DFT results

According to DFT (r2SCAN), the (111) surface of LuPd3 (space group Pm-3m) has a WF of 4.2 eV.